{"formula": "orthorhombic VRh5", "sg": "Cmmm", "xc": "GGA-PBEsol", "elastic Debye temperature [K]": 525.9}
{"formula": "Co2AlGe2", "case": "(0001) slab, about 9 Å thick (on the ordered crystal's own axes), with Sn for the outermost Ge", "xc": "GGA-PBEsol", "computed band gap [eV]": 0.00}
{"formula": "monoclinic TaPtS2Se2", "sg": "Cm", "case": "ultrathin sheet, 3 layers", "xc": "r2SCAN+D3(BJ)", "mean distance to the nearest neighbour [Å]": 2.438, "height between the outermost atoms [Å]": 15.07, "mean spacing of the layers [Å]": 5.931}
{"formula": "rhombohedral ZrMoN2", "sg": "R-3", "case": "Nb dopant on a Zr site (site 2 of 2), 1 in 12", "xc": "r2SCAN+SOC", "density of states within about 0.4 eV of the Fermi level [states/eV per atom]": 0.311}
{"formula": "Zr3Fe2Cu", "sg": "P4/mmm", "xc": "N12", "density of states within about 0.4 eV of the Fermi level [states/eV per atom]": 0.845}
{"formula": "orthorhombic Ta5MoPt10", "sg": "Immm", "xc": "HSE06", "computed band gap [eV]": 0.00}
{"formula": "Ti3PtC2", "sg": "P63/mmc", "case": "neutral C vacancy, 48-atom cell", "xc": "HISS", "density of states within about 0.4 eV of the Fermi level [states/eV per atom]": 0.373}
{"formula": "(1 0 0) orthorhombic Sr2IrO3 surface", "sg": "Immm", "case": "3.6 Å film", "xc": "HSEsol", "computed band gap [eV]": 0.00}